First-principles data

formula & space group & case & theory & remark & result \\
\hline
vdW heterostructure of one WSe$_2$ layer atop two MoSe$_2$ layers stacked AbA BaB AbA & - & site letters run upward, cations lowercase and anions uppercase, layers constrained to equal in-plane lattice constants & HSE06-D3(BJ) on r2SCAN+rVV10 geometries & not checked against measurements & electrostatic potential step (vacuum above minus below) 28.0 mV; out-of-plane 2D polarization (positive upward) 0.248 pC/m \\
amorphous TiO$_2$ with 4.1 OH/nm² & - & reaction O-[C6H11]* + MoCl5 → O-MoCl4* + [C6H11]Cl at a full inhibitor layer of 3-hexyne (bound by hexyne + H* → C6H11*; 2.7 per nm²), less one molecule per cell,, simulation cell cross-section 1.46 nm² & r2SCAN+rVV10 & not checked against measurements; one patch of a glass that a learned potential made; the separated products may be too high & reaction energy (from the separated reactants to the separated products) -0.62 eV \\
monoclinic HfO2 & P21/c & Co migration by the interstitial mechanism, path: the lowest for long-range travel along one line, charge +2 & r²SCAN & a change of spin could lower the barrier; a rival form or path lies close; the supercell may bias an open shell's anisotropy; not checked against measurements & lowest principal value of the saddle's elastic dipole less the ground state's orientation average (positive if it expands the crystal) 0.8 eV; middle principal value of the saddle's elastic dipole less the ground state's orientation average (positive if it expands the crystal) 8.6 eV; highest principal value of the saddle's elastic dipole less the ground state's orientation average (positive if it expands the crystal) 17.6 eV \\
Si (Fd-3m) doped with 0.463 at.% substitutional Sn (2.3×10²⁰ cm⁻³) & - & periodic dopants in charge state q = 0, undoped lattice parameters from r2SCAN, w/o SOC & TASK on r2SCAN geometries & the same calculation in HSE06 missed its lab check & calculated change in the band gap on doping (between the host-like band edges) -0.011 eV \\
β-Si$_3$N$_4$(0001) with NH$_2$ and NH coverages of 6.0 and 6.0 nm⁻² & - & band of the C-C stretch of CH bonded to two C and Hf (mixed with the bend of CH bonded to two C and Hf; the highest in wavenumber of 3 such; one mode per cell) at the reacting site after the step N-H* + Hf(MeCp)2Me(OMe) → N-Hf(MeCp)2(OMe)* + CH4, supercell cross-section 1.5 nm² & rev-vdW-DF2 & the product may have lower forms & mean length of the stretching bonds 1.420 Å \\
glassy ZrSiO$_4$ & - & reaction Si-O + H2O → Si-OH + H-O of one molecule with one Si-O bond, on average for 3 bonds taken as representative & r2SCAN on r2SCAN+rVV10 geometries & barely checked against measurements; a learned potential made the glass; probably about 0.2 eV too low, to judge by coupled cluster on molecules; the search is unsure in glasses with a metal; at some sites the attacked bond doesn't fully break; includes the molecule's move from another atom, where it may react more easily; at some sites a higher saddle may lie on the way; at some sites the H passes by way of another atom & activation barrier (from the molecule's lowest state beside the bond) 2.18 eV \\
Si(100)-(2×1), with one NH2 and one H on each dimer, and every NH2 on the same side of the row & - & recoil ejection of Si(NH2) from the surface, T = 0 K, supercell area 1.18 nm², one trajectory following a 8.5 eV outward normal recoil of the whole Si(NH$_2$) species, with its Si atom 2.25 Å deeper than the topmost atom and 3 Si–Si bonds to the surface & r2SCAN molecular dynamics & - & rise of the Si(NH2) (at 8.71 fs) 0.520 Å; rise of the Si(NH2) (at 17.71 fs) 1.00 Å; rise of the Si(NH2) (at 29.71 fs) 1.52 Å; rise of the Si(NH2) (at 44.71 fs) 2.03 Å; rise of the Si(NH2) (at 62.31 fs) 2.54 Å; rise of the Si(NH2) (at 82.21 fs) 3.03 Å \\
Ge–Ag pair (neutral atoms, isolated) & - & lowest state identified, spin-unrestricted SCF & scalar-relativistic r2SCAN & - & net number of unpaired spins (0.3 Å apart) 3; net number of unpaired spins (0.35 Å apart) 1; net number of unpaired spins (0.4 Å apart) 1; net number of unpaired spins (0.45 Å apart) 1; net number of unpaired spins (0.5 Å apart) 1; net number of unpaired spins (0.6 Å apart) 1 \\
amorphous 4:1:1 indium-gallium-zinc oxide & - & In atom (bonded to 6 O; 3.54 Å from the defect) at interstitial H (charge +1; as a hydroxyl; nearest metals In at 2.4 Å, In at 2.8 Å, In at 2.8 Å, In at 2.9 Å and Ga at 3.0 Å) & LAK on r2SCAN geometries & such values missed their lab check, which had only other elements; a learned potential made the glass & quadrupole coupling C_Q of ¹¹⁵In 223 MHz \\
a regular Zn-O bond near the interface of amorphous SiO2 on amorphous InGaZnO4 (model 2) & - & 0.1 Å into the amorphous SiO2 from interface 1, total charge 0, reaction: Zn-O + H2O → Zn-OH + H-O & HISS + transition-state theory with a kT/h prefactor & one path at one site in one model; not checked against measurements & log10 of the zero-point-corrected reverse rate per second (at 125 °C) 4.7; log10 of the zero-point-corrected reverse rate per second (at 400 °C) 8.3 \\
TiSi(210) surface reaction SiCl$_2$* → SiCl* + Cl* (Si-terminated slab, cell edges b < c < a) & - & - & RPBE//rev-vdW-DF2 & not checked against measurements & reaction energy (each species adsorbed separately) -0.08 eV \\
Ru & P63/mmc & jump of one solute Rh atom into a neighboring Ru vacancy, 2.64 Å jump with fractional vector 0.33, 0.67, 0.5 & PBEsol & not checked against measurements & energy barrier 2.39 eV \\